Relaxed structures from a DFT study of a recoiling N atom in GaN (P63mc); wurtzite structure, bonded to 4 Ga, 192-atom cell at 0 K, 14° from pointing at a bonded neighbour, on a line that passes 0.5 Å from the Ga atom 1.9 Å ahead

They can include metastable forms, forms that only their symmetry keeps from distorting, and reference structures, such as a clean host or a free molecule. Many lattices were held, and may come from another functional. Learned potentials proposed many of the starting structures, and made any amorphous part.

A supercell after a recoil (96 Ga and 96 N atoms), relaxed in r2SCAN:
192
Lattice="4.7818 8.2823 -10.3832 -4.7818 -8.2823 -10.3832 -4.7818 13.8038 0" pbc="T T T"
N 0.049 1.961 -18.795
N -1.651 4.679 -18.808
N -3.224 7.433 -18.803
N -4.796 10.182 -18.803
N -3.188 12.935 -18.801
Ga -1.552 1.004 -18.167
Ga -3.211 3.738 -18.154
Ga 0.029 3.851 -18.202
Ga -1.632 6.516 -18.167
Ga -3.204 9.27 -18.16
Ga -4.774 12.017 -18.157
N -1.576 0.973 -16.21
N -3.185 3.73 -16.202
N 0.004 3.748 -16.236
N -4.785 6.492 -16.193
N -1.599 6.5 -16.214
N -6.37 9.251 -16.192
N -3.187 9.259 -16.201
N 0.005 9.255 -16.207
N -4.774 12.008 -16.197
N -1.587 12.014 -16.207
N -3.18 14.771 -16.211
Ga -1.581 -0.866 -15.562
Ga -3.169 1.887 -15.565
Ga 0.017 1.906 -15.588
Ga -4.778 4.644 -15.562
Ga 1.607 4.647 -15.604
Ga -1.587 4.661 -15.58
Ga -3.186 7.417 -15.568
Ga 0 7.411 -15.576
Ga -1.586 10.174 -15.566
Ga -3.179 12.932 -15.563
Ga -6.371 7.416 -15.535
Ga -4.779 10.17 -15.545
N -3.185 -3.629 -13.562
N -4.803 -0.859 -13.621
N -1.598 -0.877 -13.605
N -3.179 1.882 -13.612
N 0.004 1.89 -13.625
N -4.771 4.642 -13.612
N -1.58 4.648 -13.622
N 1.604 4.652 -13.639
N -6.361 7.428 -13.569
N -3.173 7.409 -13.614
N 0.01 7.41 -13.621
N -4.785 10.158 -13.576
N -1.58 10.173 -13.615
N 1.606 10.173 -13.61
N -3.19 12.931 -13.61
N -0.01 12.937 -13.609
N -1.595 15.708 -13.647
Ga -3.213 -1.769 -12.977
Ga -4.789 0.984 -12.983
Ga -1.583 0.964 -12.968
Ga -6.371 3.741 -12.969
Ga -3.168 3.723 -12.978
Ga 0.015 3.728 -12.983
Ga -7.963 6.504 -12.958
Ga -4.759 6.481 -12.972
Ga -1.579 6.486 -12.975
Ga 1.605 6.493 -12.982
Ga -3.165 9.247 -12.97
Ga 0.015 9.248 -12.977
Ga -4.783 12.008 -12.967
Ga -1.598 12.009 -12.972
Ga -3.179 14.778 -12.987
Ga -0.011 14.785 -12.982
Ga -1.592 17.54 -12.985
Ga -6.382 9.262 -12.88
N -4.931 -4.513 -11.037
N -6.423 -1.762 -11.016
N -3.286 -1.675 -11.037
N -1.587 0.942 -11.011
N -4.81 1.036 -11.029
N -3.15 3.702 -11.024
N 0.02 3.716 -11.022
N -6.375 3.757 -11.015
N -4.701 6.422 -11.027
N -7.955 6.508 -11.005
N -1.557 6.473 -11.019
N 1.617 6.493 -11.022
N -3.087 9.226 -11.024
N 0.044 9.242 -11.024
N 3.223 9.269 -11.006
N -4.789 12 -11.012
N -1.615 12.008 -11.016
N 1.522 12.009 -11.024
N -3.187 14.771 -11.026
N -0.025 14.784 -11.024
N -1.593 17.54 -11.027
N 0.005 20.301 -11.026
N -6.133 9.115 -10.88
Ga -4.746 -6.336 -10.366
Ga -1.617 -0.911 -10.369
Ga -4.868 -0.766 -10.381
Ga -6.404 1.928 -10.378
Ga -3.173 1.874 -10.377
Ga 0.003 1.874 -10.373
Ga -4.737 4.607 -10.378
Ga -1.568 4.635 -10.38
Ga -7.974 4.659 -10.37
Ga 1.602 4.655 -10.381
Ga -3.147 7.392 -10.377
Ga 0.023 7.407 -10.378
Ga 3.206 7.425 -10.372
Ga -1.531 10.168 -10.378
Ga 1.619 10.171 -10.375
Ga -3.197 12.937 -10.371
Ga -0.046 12.948 -10.374
Ga 3.053 12.96 -10.377
Ga -1.609 15.707 -10.376
Ga 1.551 15.721 -10.376
Ga -0.009 18.466 -10.377
Ga -6.297 7.27 -10.343
Ga -4.623 10.183 -10.344
Ga -3.666 -3.35 -10.192
N -6.972 9.575 -9.722
N -1.632 -0.938 -8.414
N -4.833 -0.834 -8.427
N -6.393 1.902 -8.421
N -3.181 1.86 -8.422
N -0.007 1.868 -8.415
N -4.743 4.596 -8.422
N -1.575 4.628 -8.421
N 1.597 4.654 -8.42
N -6.279 7.265 -8.398
N -3.14 7.389 -8.421
N 0.028 7.409 -8.42
N 3.208 7.434 -8.415
N -4.613 10.171 -8.4
N -1.526 10.172 -8.423
N 1.625 10.184 -8.42
N -3.191 12.939 -8.417
N -0.018 12.948 -8.417
N -1.609 15.705 -8.418
Ga -6.231 9.168 -7.968
Ga -3.274 -1.868 -7.812
Ga -1.6 0.928 -7.783
Ga -4.797 0.987 -7.778
Ga -6.367 3.738 -7.779
Ga -3.16 3.695 -7.775
Ga 0.015 3.715 -7.775
Ga -4.697 6.423 -7.759
Ga -7.941 6.498 -7.781
Ga -1.558 6.468 -7.789
Ga 1.618 6.497 -7.776
Ga -3.088 9.225 -7.766
Ga 0.045 9.25 -7.774
Ga -4.777 11.995 -7.782
Ga -1.598 12.008 -7.78
Ga -3.187 14.771 -7.768
Ga -0.022 14.786 -7.766
Ga -1.6 17.54 -7.769
N -6.382 9.257 -5.958
N -3.196 -1.796 -5.848
N -1.585 0.959 -5.825
N -3.175 3.719 -5.821
N 0.016 3.727 -5.811
N -4.753 6.477 -5.811
N -1.579 6.487 -5.832
N 1.607 6.488 -5.813
N -3.162 9.241 -5.816
N 0.016 9.252 -5.821
N -4.776 12.011 -5.827
N -1.592 12.01 -5.824
N -3.178 14.773 -5.809
Ga -1.594 -0.883 -5.197
Ga -3.175 1.881 -5.18
Ga 0.006 1.883 -5.175
Ga -4.771 4.639 -5.176
Ga 1.61 4.649 -5.158
Ga -1.585 4.653 -5.191
Ga -6.361 7.421 -5.234
Ga -3.169 7.407 -5.181
Ga 0.007 7.411 -5.19
Ga -4.782 10.159 -5.234
Ga -1.579 10.174 -5.178
Ga -3.183 12.929 -5.177
N -4.791 10.175 -3.265
N -1.591 -0.865 -3.238
N 0.006 1.905 -3.216
N -1.615 4.669 -3.238
N -3.199 7.424 -3.228
N -1.599 10.186 -3.228
N -3.185 12.944 -3.223
Ga -1.581 0.971 -2.58
Ga -3.202 3.734 -2.593
Ga -0.031 3.753 -2.59
Ga -1.614 6.508 -2.589
Ga -3.198 9.268 -2.603
Ga -4.781 12.013 -2.603
N -3.203 9.273 -0.642
